Calculated properties

Calculations on a neutral H interstitial in Ag2SnGeTe4 (Fmm2) (32-atom cell) with DFT-HSE06 yield a density of states within about 0.4 eV of the Fermi level of 0.149 states/eV per atom. Calculations on N on the C site (next to 6 Ti) in AlW<sub>2</sub>Ti<sub>2</sub>C<sub>3</sub> (P-6m2, hexagonal) (x_N = 16.7%) with DFT-PBEsol yield a density of states within about 0.4 eV of the Fermi level of 0.522 states/eV per atom. With r2SCAN-L, we obtain for Mo on the Fe site (site 4 of 4) in Co<sub>2</sub>Fe<sub>9</sub>Mn (P4/mmm, tetragonal) (1 of 18 replaced) (remark: doubtful) a density of states within about 0.4 eV of the Fermi level of 0.686 states/eV per atom, a spin polarisation near the Fermi level of 12.33 %, a net spin moment of the cell of 49.58 μB and a largest spin moment on one atom of 2.628 μB. Calculations on Sb on the Cu site in infinite-layer CuSrO<sub>2</sub> (P4/mmm, tetragonal) (x_Sb = 12.5%) with mBEEF yield a density of states within about 0.4 eV of the Fermi level of 0.171 states/eV per atom. Calculations on a neutral vacant Zn site in ZnZr<sub>4</sub>O<sub>2</sub> (P2<sub>1</sub>/m, monoclinic) (simulation box of 28 atoms) with r2SCAN+D3(BJ)-ATM yield a density of states within about 0.4 eV of the Fermi level of 0.479 states/eV per atom. With DFT-HSE06, we obtain for AuSb (Fm-3m, cubic) a density of states within about 0.4 eV of the Fermi level of 0.418 states/eV per atom. With HISS, we obtain for Cu<sub>2</sub>AuAgPt<sub>3</sub> (P1, triclinic) a density of states within about 0.4 eV of the Fermi level of 0.320 states/eV per atom. With MS-B86bl, we obtain for Si on the Al site (12-fold site) in Al<sub>5</sub>Au<sub>7</sub> (C2/m, monoclinic) (1 of 15 replaced) a density of states within about 0.4 eV of the Fermi level of 0.273 states/eV per atom. Calculations on neutral antisite Sb on the Ni sublattice in NiLaSb<sub>2</sub> (P4/nmm, tetragonal) (simulation box of 32 atoms) with DFT-HSE06 yield a density of states within about 0.4 eV of the Fermi level of 0.385 states/eV per atom. Calculations on Mg2RhAu (P4/mmm) with r2SCAN+SOC yield a density of states within about 0.4 eV of the Fermi level of 0.270 states/eV per atom. Calculations on a neutral vacant Ba site in MoHfBa<sub>2</sub>O<sub>6</sub> (Fm-3m, cubic) (simulation box of 40 atoms) with DFT-r2SCAN yield a density of states within about 0.4 eV of the Fermi level of 0.284 states/eV per atom, a spin polarisation near the Fermi level of 95.49 %, a net spin moment of the cell of 6 μB and a largest spin moment on one atom of 0.929 μB. Calculations on a neutral vacant Ge site (site 1 of 4) in Ni<sub>3</sub>RhGe<sub>4</sub> (Pm, monoclinic) (simulation box of 32 atoms) with r2SCAN+rVV10 yield a density of states within about 0.4 eV of the Fermi level of 0.379 states/eV per atom.